Calculated properties

Rh3Pt (space group I4/mmm) by PBEsol => density of states within about 0.2 eV of the Fermi level 1.456 states/eV per atom, mean Fermi velocity 4.114 10⁵ m/s, Drude plasma energy (mean over directions) 8.964 eV, Drude plasma energy (in the basal plane) 9.141 eV, Drude plasma energy (along c) 8.599 eV, resistivity times mean free path, ρλ (mean over directions) 3.531 10⁻¹⁶ Ω m²
Fr1 I2 K2 O1 Rb1 (space group #107) by PET-MAD-S 1.6 (machine-learned potential) => elastic constant C44 4.47 GPa, Poisson's ratio (Hill average) 0.259
Ta4Cu (space group Fmmm) by HSE06 => density of states within about 0.2 eV of the Fermi level 0.891 states/eV per atom
Gd1 Ir2 Si2 (space group #139), +2% (001) biaxial strain, out-of-plane dimension fixed by MGGAC => calculated band gap 0.00 eV